1. SnSi9 [R3m], Sb-for-Sn substitution (Sb(Sn)), 1 in 4: rev-vdW-DF2 calculated widest gap near the Fermi level 0.356 eV, calculated gap between filled and empty levels 0.000 eV